CH₄ adsorbed on the Mo (321) facet by detailed balance with unit sticking on optB88-vdW//rev-vdW-DF2 (remark: the same calculation in rev-vdW-DF2 missed its lab check on binding energies) -> log10 of the desorption rate constant in s⁻¹ (200 °C) 11.6, log10 of the desorption rate constant in s⁻¹ (300 °C) 11.9, log10 of the desorption rate constant in s⁻¹ (400 °C) 12.1